First-principles data

HSE06 hybrid DFT gives TaPt₈ (I4/mmm) (ε_[100] = +1.6%, uniaxial) a volume of 15 Å³/atom.
DFT (PBEsol) predicts that CsNaCd₂Sb₂ (P-3m1) has a volume of 31 Å³/atom.
r2SCAN meta-GGA predicts that Ti₃InGa₂ (P4/mmm) has a volume of 17 Å³/atom.
PET-OMat-S (machine-learned potential) gives RbBiS₂ (R-3m) a volume of 29 Å³/atom.
optB88-vdW predicts that Zn₂Ni₃As (R-3m) has a volume of 13 Å³/atom.
r2SCAN meta-GGA predicts that W₄C₂SiGe (P-6m2) has a volume of 13 Å³/atom.
HSE12s predicts that Zr₂Ti₂BiSb (I4mm) has a volume of 21 Å³/atom.
MS-B86bl gives TiCrMo (Imma) a volume of 15 Å³/atom.
DFT-LDA predicts that CdHg₂SeTe₂ (P3m1) has a volume of 32 Å³/atom.
r2SCAN meta-GGA gives Sn₅Ge₂Si₃ (R3m) a volume of 28 Å³/atom.
r2SCAN meta-GGA gives Ca3GaN3 (P4/mmm) a volume of 16 Å³/atom.
HSE06 hybrid DFT gives LuLi₂GaS₄ (I-4) a volume of 22 Å³/atom.